DFT results

## K$_2$CO$_3$ (dipotassium carbonate) (space group P6$_3$/mmc)
DFT (r2SCAN) results
density ρ: 2.36 g/cm^3
formation energy with respect to competing phases: 15 meV/atom
cohesive energy: 4.86 eV atom⁻¹
measured: K2CO3 (monoclinic, P21/c): density = 2.43 g/cm³ (given as specific gravity)